compound & system & method & remark & ¹⁷O quadrupole coupling constant (C_Q) [MHz] & electric-field-gradient (EFG) asymmetry η \\
\hline
low-density a-InGaZnO4 model with ρ = 4.75 g·cm⁻³ & O atom (bonded to 1 In, 2 Ga and 1 Zn at 1.88 to 2.61 Å), defect-free, quenched sample 4 & r2SCAN & such values missed their lab check; a learned potential made the glass & 2.57 & 0.65 \\